Q: What does CHGNet 0.3.0 (machine-learned potential) give for the (001) surface of Ni (Fm-3m) (5.2 Å film)?
A: The γ_surf is 2.0 J/m².
When Ni (Fm-3m) is measured, the mean surface energy is 2.28 J/m² (crystal-vapor).

Task: estimate the r²SCAN result for the (111) surface of Co3Pt (Pm-3m) (4.2 Å film) (remark: doubtful: it includes the strain energy of another functional's geometry).
Answer: γ_surf 2.0 J/m²

Task: estimate the MACE-MPA-0 (machine-learned potential) result for the (111) surface of Fe (Fm-3m) (15.7 Å film).
Answer: γ_surf 2.4 J/m²
When Fe (δ, Im-3m) is measured, the mean surface energy is 1.91 J/m² (at melting point, in argon, zero creep).

Q: What does PBE give for a (001) slab of ullmannite-type PdSbS (P213) (t_film = 9.4 Å)?
A: The γ_surf is 0.4 J/m².

Q: What does PW91 give for a (110) slab of In2Si2O7 (C2/m) (t_film = 10.4 Å) (remark: doubtful: it includes the strain energy of another functional's geometry)?
A: The γ_surf is 0.8 J/m².

Task: estimate the PBEsol result for a (110) slab of PtMnAs (F-43m) (t_film = 10.5 Å).
Answer: γ_surf 1.3 J/m²

Q: What does PET-MAD-S 1.6 (machine-learned potential) give for a (100) slab of InSc2N3 (C2/m) (t_film = 14.4 Å)?
A: The γ_surf is 2.4 J/m².

Q: What does LDA give for a (110) slab of Al2CoIr (Fm-3m) (t_film = 4.1 Å) (remark: doubtful: it includes the strain energy of another functional's geometry)?
A: The γ_surf is 2.7 J/m².

Q: What does PBE give for a (11-20) slab of CdPbSSe (R3m) (t_film = 8.5 Å)?
A: The γ_surf is 0.2 J/m².

Q: What does PBE give for a (001) slab of NiFe4 (I4/mmm) (t_film = 7.1 Å)?
A: The γ_surf is 2.5 J/m².

Q: What does PBEsol give for the (11-20) surface of ScZnAlO4 (R3m) (8.1 Å film)?
A: The γ_surf is 0.5 J/m².

Q: What does optB88-vdW give for a (010) slab of Ga2BaAs2 (P21/c) (t_film = 20.2 Å) (remark: doubtful: it includes the strain energy of another functional's geometry)?
A: The γ_surf is 0.9 J/m².

Q: What does PBE give for a (010) slab of NiPdGe2 (P21/m) (t_film = 3.6 Å)?
A: The γ_surf is 1.0 J/m².

Q: What does RPBE give for the (010) surface of CoNiGe2 (Pmn21) (10.7 Å film) (remark: doubtful: it includes the strain energy of another functional's geometry)?
A: The γ_surf is 1.8 J/m².

Q: What does PBEsol give for a (010) slab of ordered In0.25Ga0.5Al0.25P (Cm) (t_film = 3.9 Å)?
A: The γ_surf is 0.6 J/m².

Task: estimate the MACE-MPA-0 (machine-learned potential) result for a (001) slab of rock-salt HfN (Fm-3m) (t_film = 6.8 Å).
Answer: γ_surf 1.4 J/m²